Calculated properties

Q: What does hybrid DFT (HSE06) give for Be/Si co-substituted wurtzite AlN with cation-site fractions of 25% Be and 25% Si (stress-free, one quasi-random Al24Be12Si12N48 cell)?
A: The static k value perpendicular to the c-axis at fixed strain is 8.88 and the static dielectric constant along c at fixed strain is 9.99.

Q: What does transition-state theory on optB88-vdW//r²SCAN+rVV10 give for HfCl4 adsorbed on a full inhibitor layer of ethanol (bound by EtOH → C2H5O* + ½ H2; 5.7 per nm²) on clean ruthenium (0001) surface (1.57 nm² cell, gas at 10 Pa) (remark: not checked against measurements; it binds more strongly between the inhibitors; with estimated vibrations)?
A: The log10 of the equilibrium site occupancy (fraction of sites) by the intact molecule at 250 °C, neglecting reactions is -10.4.

Task: estimate the RPBE//rev-vdW-DF2 result for the Langmuir–Hinshelwood step Ta(CH3CH(CH2)CH3)(CH3)3Cl(ad) + H(ad) → Ta(CH3)3Cl(ad) + CH3CH(CH3)CH3(ad) on Al3Ta(110) with Al termination (remark: this method puts whole depositions too far uphill).
Answer: ΔE_rxn (species adsorbed separately) -2.18 eV

Q: What does r²SCAN+rVV10 give for scandium substituting for aluminum at the 180-degree domain wall on (11-20) in wurtzite AlN (the armchair inversion boundary, charge 0, one defect per 107 Å² of wall, wall moving held flat) (remark: not checked against measurements)?
A: The Ea for the wall step through the defect, easier direction is 1.872 eV, the activation energy of the single wall step that crosses the defect, taken in the harder direction is 1.872 eV, the overall DW propagation barrier across the defect site (easier direction) is 2.111 eV, the overall energy barrier for the domain wall to pass the defect, harder direction is 2.111 eV and the domain-wall motion barrier without the defect, for the same wall area is 2.042 eV.

Q: What does r²SCAN+rVV10 give for polar o-ZrO2 with 3.12% of the cations replaced by C (stress-free, one quasi-random Zr31CO64 cell, uniform polarization reversal with oxygen crossing the cation planes, through Pbcm)?
A: The average anion displacement during polarization switching, measured against the cations is 0.724 angstrom and the path-averaged Z* per anion is -2.02 e.

Q: What does DFT (r2SCAN) give for dissolved Si in WC in P-6m2 (rich limits set by the pure elements or spontaneous vacancies, ignoring other compounds) (remark: this method missed its lab check)?
A: The activation energy for W-vacancy-mediated diffusion at equilibrium under W-rich conditions, referenced to the most stable site is 10.28 eV, the activation energy for C-vacancy-mediated diffusion at equilibrium under W-rich conditions, referenced to the most stable site is 5.65 eV, the activation energy for W-vacancy-mediated diffusion at equilibrium under C-rich conditions, referenced to the most stable site is 8.89 eV and the activation energy for C-vacancy-mediated diffusion at equilibrium under C-rich conditions, referenced to the most stable site is 6.11 eV.

Q: What does rev-vdW-DF2 give for the band of the Al-N stretch of NH2 bonded to Al (mixed with the motion of the slab's own bonds; 2 modes per cell) at the reacting site before the step N-H* + SiMe3(NMe2) → N-SiMe3* + HNMe2 on AlN(10-10) surface with each top-layer Al capped by one NH2 and each top-layer N by one H (0.9 nm² cell)?
A: The intensity-weighted band centre (harmonic) is 707 cm^-1.

Task: estimate the ωB97X-D3(BJ) result for the transition state for the gas-phase silylation reaction TiI4 + SiH4 → Ti(SiH3)I3 + HI (singlet path).
Answer: distance between the Ti and I atoms of the bond being broken 2.98 angstrom, Ti-I Mayer bond order (breaking bond) 0.49, distance between the H and Si atoms of the bond being broken 2.21 angstrom, H-Si Mayer bond order (breaking bond) 0.08, r_Ti–Si (forming bond) 2.60 angstrom and BO_Mayer(Ti–Si) of the forming bond 0.86

Q: What does DFT (PBEsol) give for Li+V co-substituted rocksalt AlN (cation-site fractions: 4.17% Li, 4.17% V) (stress-free, one quasi-random Al44Li2V2N48 cell) (remark: the same calculation in r2SCAN+rVV10 missed its lab check)?
A: The E − Ewz is 156.9 meV per formula unit.

Task: estimate the HSE06 ΔSCF on r²SCAN geometries result for an O atom (neighbours Ga at 1.92 Å (which has 4 O), Zn at 2.03 Å (4 O), Zn at 2.07 Å (3 O), In at 2.12 Å (5 O); 2.48 Å from the defect) at an O vacancy (charge 0; the missing O was bonded to 2 In and 1 Zn; nearest metals Zn at 1.7 Å, In at 1.9 Å, In at 2.4 Å, Zn at 2.9 Å and Zn at 3.1 Å) in amorphous InGaZnO4 generated with a cooling rate of 270 K/ps (remark: not checked against measurements; a learned potential made the glass).
Answer: oxygen 1s core-level binding energy minus its mean value in the film without defects 0.55 eV

Task: estimate the ωB97X-D3(BJ) result for the gas-phase oxidative addition Rh(MeCp) + HI → RhH(MeCp)I.
Answer: q_Hirshfeld(Rh) in the product 0.26 e

Q: What does binary-encounter-Bethe (BEB) theory on Hartree-Fock orbitals with an ωB97M-V threshold give for gaseous PH2(NH2) (name: aminophosphine) (remark: not checked against measurements)?
A: The total EI cross section (10 eV) is 0.0258 Å², the total EI cross section (12 eV) is 0.497 Å², the total EI cross section (15 eV) is 1.33 Å², the total EI cross section (20 eV) is 2.84 Å², the total EI cross section (30 eV) is 4.98 Å² and the total EI cross section (50 eV) is 6.59 Å².

Task: estimate the DFT (PBEsol) result for random substitution of molybdenum by phosphorus in Mo in Im-3m (12.0 per 100 lattice sites).
Answer: DOS at EF 0.62 states/(eV atom)

Task: estimate the optB88-vdW//rev-vdW-DF2 result for the reaction Ti(N(CH3)2)2(Cp)* → Ti(N(CH3)2)(Cp)* + N(CH3)2* on Al-terminated Al3Ti(110) (remark: this method puts whole depositions too far uphill).
Answer: ΔE_rxn (species adsorbed separately) -0.42 eV

Q: What does one-shot HSE06 on r²SCAN+rVV10 orbitals and geometries give for an unsupported 8-cation-layer (011) slab cleaved from ferroelectric o-ZrO2 (Pca21) (polar axis c, 1×2 cell, with 1 × (F⁻ added on the positive face and O replaced by F on the negative face) per 76 Å² cell) (remark: not checked against measurements; includes the effect of the field from its faces' net charge; it may have no barrier to the lower form; rough, as the bare film leaves this phase; only metastable)?
A: The reaction energy per pair of surface charges added to the bare film, consuming HF and releasing H2O (negative = favorable) is -0.335 eV.

Q: What does DFT (r2SCAN) give for Zn diffusion along the Σ7(321)[-111] STGB in fcc Al (remark: this method missed its lab check)?
A: The energy of Zn in the substitutional position above its ground-state configuration there is 0.00 eV, the E(Zn_Al + V_Al pair) − E(most stable Zn state there) is 0.33 eV and the relative energy of the Zn interstitial or interstitialcy, referenced to the most stable Zn state there is 0.31 eV.

Q: What does harmonic transition-state theory on optB88-vdW//rev-vdW-DF2 give for NbBr* + * → Nb* + Br* on Si-terminated NbSi2(10-12), with * a surface site (remark: the same calculation in rev-vdW-DF2 missed its lab check on barriers)?
A: The base-10 logarithm of the forward reaction rate constant in s⁻¹ at 200 °C is 1.2, the base-10 logarithm of the forward reaction rate constant in s⁻¹ at 300 °C is 3.2 and the base-10 logarithm of the forward reaction rate constant in s⁻¹ at 400 °C is 4.5.

Q: What does r²SCAN with HSE06 band edges give for C on Al's site in α-Al2O3 in R-3c (in the growth that favours it most, with chemical potentials relative to the elements of 0 eV for C and -5.2 eV for Al) (remark: not checked against measurements)?
A: The ΔEf(q = +1) with the Fermi energy at the VBM is 0.03 eV, the ΔEf(q = 0) with the Fermi energy at the VBM is 4.54 eV, the ΔEf(q = -1) with the Fermi energy at the VBM is 10.09 eV, the ΔEf(q = -2) with the Fermi energy at the VBM is 15.96 eV and the formation energy with the Fermi level at midgap is 4.08 eV.

Task: estimate the ωB97M(2)//PBE0-D3(BJ) result for the gas-phase reaction ScEt3 → ScHEt2 + C2H4 (remark: not checked against measurements).
Answer: ΔH(298 K) of reaction 119.5 kJ mol⁻¹

Q: What does hybrid DFT (HSE06) give for an interstitial Na atom in B-Nb2O5?
A: The nearest-neighbour Na–O distance, charge state +1 is 2.08 angstrom and the nearest-neighbour Na–O distance, charge state 0 is 2.08 angstrom.

Q: What does DFT (r2SCAN) give for wurtzite Al0.75Sc0.25N with Be on 6.25% of the cation sites and compensating vacancies on 2.08% of the N sites (stress-free, one quasi-random Al33Sc12Be3N47 cell) (remark: the same calculation in r2SCAN+rVV10 missed its lab check)?
A: The ion-clamped dielectric constant perpendicular to c is 4.78 and the εzz^∞ (z ∥ c) is 5.01.

Task: estimate the hybrid DFT (HSE06) result for a Ni substitutional in cubic diamond (C) (net spin 1 μB at charge +1 and 2 μB at charge 0) (remark: the spin is unsure; the carrier changes its orbital on the way; such barriers missed their lab check, and real ones can be far lower).
Answer: hole capture barrier from Marcus theory (initial charge state 0) 1.64 eV

Q: What does RPBE//rev-vdW-DF2 give for the dissociation of cyclo[CH(O)CH2CH2CHCHCH2CH2CH]* into COD* and O* on the Cu(111) surface (cod: 1,5-cyclooctadiene)?
A: The forward activation barrier from the adsorbed reactant is 1.11 eV.

Q: What does hybrid DFT (HSE06) give for H_i near the a-HfO2/a-InGa3Zn2O8 interface (1.4 Å into the amorphous InGa3Zn2O8 from interface 1, bonded to 1 O at charge +1, bonded to 1 In + 1 Zn at charge -1) (remark: one site in one model; a metastable level; includes a wider rearrangement of the stack; this method missed its lab check; includes rebonding)?
A: The ε_vert(0→-1) − E_VBM(a-InGa3Zn2O8) is 3.85 eV, the relaxation energy after the vertical transition from charge 0 to -1 is 2.23 eV, the ε_vert(-1→0) − E_VBM(a-InGa3Zn2O8) is 0.41 eV, the relaxation energy after the vertical transition from charge -1 to 0 is 1.21 eV and the 1D configuration coordinate offset ΔQ, charge states 0/-1 is 12.0 amu^½ Å.

Task: estimate the transition-state theory on optB88-vdW//r²SCAN+rVV10 result for the reaction MoOF4 → MoF4* + O* on clean platinum (111) surface (1.07 nm² cell, gas at 10 Pa) (remark: r2SCAN+rVV10 missed its lab check on sticking probabilities; its electronic state is in doubt; with estimated vibrations).
Answer: Arrhenius activation energy at 250 °C, relative to the adsorbed state 1.42 eV, log10 of the rate constant from the adsorbed state in s⁻¹ at 250 °C -1.6, log10 of the rate constant of the reverse reaction in s⁻¹ at 250 °C 5.9 and log10 of the forward turnover frequency in s⁻¹ at 250 °C, neglecting the reverse reaction -9.2

Q: What does r²SCAN+rVV10 give for rearranged clean β-Ga2O3(010) following O → 2 Cl substitution at 2.9 sites/nm² (1.37 nm² cell) (remark: a rebuilt layer, which a real surface needn't reach)?
A: The mean Bader charge before modification of surface Ga bonded to 1 Cl of the added atoms is 1.94 e, the avg. Bader partial charge, surface Ga carrying 1 added Cl, after modification is 1.93 e, the average initial length of the Ga–O back bonds left unbroken by the modification, for surface Ga atoms that bond to 1 added Cl is 1.938 angstrom and the mean Ga–O back-bond length after modification, intact back bonds of surface Ga bonded to 1 added Cl is 1.925 angstrom.

Task: estimate the RPBE//rev-vdW-DF2 result for the formation of HN(CH3)2* and Si* from SiN(CH3)2* and H* on the Ni-terminated (100) facet of delta-Ni2Si (axis convention b < a < c) (remark: not checked against measurements; the surface itself rearranges).
Answer: ΔE_rxn (species adsorbed separately) -0.31 eV

Q: What does CCSD(T)//ωB97X-D3(BJ) give for gaseous GeI2 (name: diiodogermylene)?
A: The vertical ionisation energy (VIE) is 8.96 eV.

Q: What does ωB97M-V without VV10//ωB97X-D3(BJ) give for gaseous Ir(CO)(PMe3) (name: carbonyl(trimethylphosphine)iridium) (remark: not checked against measurements)?
A: The mean static electronic polarisability is 19.1 Å³.

Q: What does optB88-vdW//rev-vdW-DF2 give for an adlayer of N(CH3)3 on Al-terminated D023-ZrAl3(110) (1.47 nm² cell) (remark: not checked against measurements)?
A: The mean energy of adsorption per adsorbed species at 0.7 nm⁻² (more negative = stronger binding, zero = unbound) is -1.20 eV, the mean energy of adsorption per adsorbed species at 1.4 nm⁻² (more negative = stronger binding, zero = unbound) is -1.14 eV, the mean energy of adsorption per adsorbed species at 2.0 nm⁻² (more negative = stronger binding, zero = unbound) is -1.08 eV and the mean energy of adsorption per adsorbed species at 2.7 nm⁻² (more negative = stronger binding, zero = unbound) is -1.03 eV.

Task: estimate the r²SCAN with a full core hole result for the O atom (of those within 4 Å) whose 1s level changes most at an O vacancy (charge 0) in amorphous In-Ga-Zn-O (In:Ga:Zn = 3:1:1) (remark: such values missed their lab check; a learned potential made the glass; some sites may ionize in a larger cell; some sites include a lasting rearrangement of the glass).
Answer: E_onset(defect) − E_onset(defect-free) for the O K edge of the same atom, averaged over 16 sites -0.28 eV, chemical shift of the O K absorption edge onset relative to the same atom with no defect (bottom of the range over 16 sites) -0.79 eV, defect-induced shift of the O K-edge XAS onset for the same atom (highest of 16 sites) -0.02 eV, 1σ spread in the O K-edge onset shift across 16 sites 0.24 eV, shift of the onset of the O K-edge absorption (relative to the same atom without the defect, mean over the 3 sites where it's bonded to 3 In) -0.39 eV and O K-edge onset shift relative to the same atom without the defect, averaged over the 3 sites bonded to 3 In and 1 Ga -0.46 eV

Task: estimate the DFT (r2SCAN) result for bcc-W(110)/N/bcc-W(110) with an interfacial N areal density of 7 nm⁻² (listed from the bottom up, close-packed rows parallel) (remark: an idealized interface).
Answer: net Bader charge of the N normalized to interface area -11.4 e/nm²